Within harmonic transition-state theory on RPBE//rev-vdW-DF2, the surface step SiCl2CH3(ads) → SiClCH3(ads) + Cl(ads) on CsCl-structured RuSi(110) with mixed Ru/Si termination is found to have a log10 of the forward rate coefficient in s⁻¹ at 200 °C of 4.6, a log10 of the forward rate coefficient in s⁻¹ at 300 °C of 6.0, a log10 of the forward rate coefficient in s⁻¹ at 400 °C of 7.0 and a log10 of the reverse rate constant in s⁻¹ at 300 °C, per site at unit coverages of 9.6.

an isolated Mo adatom at an Ru-alloyed close-packed step edge on Mo(110) (Ru in alternate edge sites) was studied in PBEsol (remark: the same calculation in r2SCAN+rVV10 missed its lab check on barriers; the added element's arrangement is assumed), where its hop barrier on the terrace at the top of the step equals 0.736 eV, its Ed for hopping along the lower side of the step edge equals 0.689 eV, its downhill hopping barrier across the step, from the upper edge equals 1.184 eV, its ΔEES for the hopping mechanism, ETS(descent) − ETS(terrace) equals 0.892 eV, its energy barrier for an adatom at the upper step edge to descend by exchange with a step-edge atom equals 0.484 eV and its ΔEES for the exchange mechanism, ETS(descent) − ETS(terrace) equals 0.192 eV.